First-principles data

Formula & Space group & Case & Theory & Remark & Result \\
\hline
Tl$_3$VO$_4$ (thallium(I) orthovanadate) & P6$_3$ & - & r2SCAN & - & net spin moment 0.00 μ_B/atom \\
TlNdO3 & R-3 & (10-17) surface & r²SCAN+rVV10 & perhaps lowered by a distortion & surface energy γ 1.00 J m⁻² \\
Ba2SiAs4 & I-42d & temperature: 300 & r2SCAN & - & κ$_L$ along the highest-κ direction at 300 K (r2SCAN, BTE) 1.27 W/mK; isotopically pure average lattice thermal conductivity at 300 K (r2SCAN, BTE) 1.22 W/mK; fractional four-phonon contribution to the inverse lifetime of heat-carrying phonons at 300 K from Boltzmann transport theory at the r2SCAN level 7.0 %; cutoff MFP giving half of the total lattice thermal conductivity at 300 K by the BTE with the r2SCAN meta-GGA 24.0 nm; lattice contribution to the thermal conductivity along a at 300 K (Boltzmann transport, r2SCAN functional) 1.27 W/mK; phonon thermal conductivity along b at 300 K from r²SCAN Boltzmann transport calculations 1.27 W/mK \\
Sc$_2$NbB$_5$ & Pmma & - & r2SCAN & - & G 207 GPa; Young modulus 472 GPa \\